First-principles data

We ran HSE06-D3(BJ)//r2SCAN+rVV10 on the reaction C8H18O3P* + H2O → OctPO3H2 + OH* at a full inhibitor layer of octylphosphonic acid (bound by OctPO3H2 + OH* → PC8H17O3* + H* + H2O; 5.0 per nm²) on amorphous HfO2 film surface with an areal OH density of 6.7/nm² (1.19 nm² of surface per supercell) (remark: r2SCAN+rVV10 missed its lab check on layers' densities and losses; a higher saddle may lie on the way; an unconfirmed saddle; one patch of a glass that a learned potential made; other bonds change too; the top comes before the co-reactant splits) and found that its activation barrier from the adsorbed state is 0.72 eV and its saddle-point energy relative to the isolated reactants is 0.55 eV.
When ZrCl4 adsorbed on a full inhibitor layer of butanethiol (bound by BuSH → C4H9S* + ½ H2; 6.1 per nm²), less one molecule per cell, on clean tungsten (110) surface (1.48 nm² of surface per supercell) is calculated with rev-vdW-DF2//r2SCAN+rVV10 (remark: not checked against measurements; it binds more strongly between the inhibitors; the reference layer relaxed to a lower form), the adsorption energy for molecular (undissociated) adsorption, negative if favorable is -0.40 eV.
When the reaction MoOCl4 → MoOCl3* + Cl* on amorphous InGaZnO4 film surface with an areal OH density of 6.9/nm² (1.16 nm² surface unit cell, gas-phase pressure of 10 Pa) is calculated with transition-state theory on HSE06-D3(BJ)//r2SCAN+rVV10 (remark: r2SCAN+rVV10 missed its lab check on sticking probabilities; a higher saddle may lie on the way; includes a rearrangement of the surface; one patch of a glass that a learned potential made; other bonds change too; the adsorbed molecule has a nearly broken bond; the product can fall back, so it assumes a further step that takes 1 s; the product may have a lower form; the slab has a lower form), the log10 of the site-normalised net rate (s⁻¹) at 150 °C, parallel reactions not considered is -3.2, the log10 of the site-normalised net rate (s⁻¹) at 250 °C, parallel reactions not considered is -2.7, the log10 of the site-normalised net rate (s⁻¹) at 350 °C, parallel reactions not considered is -2.3 and the log10 of the site-normalised net rate (s⁻¹) at 450 °C, parallel reactions not considered is -2.0.
We ran transition-state theory on r2SCAN+rVV10 on H2 adsorbed on amorphous MoO3 with 4.1 OH per nm² (a model of molybdenum's native oxide), carrying the product of O-H* + Ru(C6H6)(chd) → O-Ru(C6H6)(chd·H)* (1.46 nm² cell, gas at 10 Pa) (remark: not checked against measurements; one patch of a glass that a learned potential made; the precursor's own reaction is doubtful) and found that its log10 θ_mol,eq (fractional, non-reactive) at 250 °C is -8.1.
We ran transition-state theory on rev-vdW-DF2//r2SCAN+rVV10 on bis(ethylcyclopentadienyl)ruthenium adsorbed on clean copper (110) surface (1.08 nm² surface unit cell, gas-phase pressure of 10 Pa) (remark: this method missed its lab check on desorption; crowded by its periodic images) and found that its log10 θ_mol,eq (fractional, non-reactive) at 250 °C is -4.5.
We ran transition-state theory on r2SCAN+rVV10 on the reaction O-H* + RuCpEt(CO)2 → O-RuEt(CO)2* + CpH (RuCpEt(CO)2 = dicarbonyl(cyclopentadienyl)(ethyl)ruthenium) at a full inhibitor layer of bis(dimethylamino)dimethylsilane (bound by SiMe2(NMe2)2 + H* → SiC4H12N* + C2H7N; 2.1 per nm²), less one molecule per cell, on amorphous SiO2 with 4.1 OH per nm² (1.45 nm² cell, gas at 10 Pa) (remark: not checked against measurements; one patch of a glass that a learned potential made; the reference layer relaxed to a lower form; the slab has a lower form; with estimated vibrations) and found that its base-10 logarithm of the Arrhenius A factor for reaction from the adsorbed precursor state in s⁻¹ at 250 °C is 12.0 and its common logarithm of the forward reaction rate coefficient (per second, from the adsorbed state) at 250 °C is -7.2.
When bis(cyclopentadienyl)cobalt adsorbed on a full inhibitor layer of acetylacetone (enol) (bound by Hacac → C5H7O2* + ½ H2; 2.5 per nm²) on clean ruthenium (0001) surface (1.57 nm² of surface per supercell) is calculated with r2SCAN+rVV10 (remark: not checked against measurements), the adsorption energy for molecular (undissociated) adsorption, negative if favorable is -0.89 eV.
When the reaction O-H* + Hf(NMe2)4 → O-Hf(NMe2)3* + HNMe2 (Hf(NMe2)4 = tetrakis(dimethylamido)hafnium) at a full inhibitor layer of 3-hexyne (bound by hexyne + H* → C6H11*; 2.8 per nm²), less one molecule per cell, on wurtzite CoO(0001) with 5.7 bridging OH per nm² (a model of cobalt's native oxide) (1.40 nm² cell) is calculated with rev-vdW-DF2//r2SCAN+rVV10 (remark: not checked against measurements; this method nearly closes the oxide's gap), the adsorbed-product state energy with respect to the isolated reactants is -1.81 eV.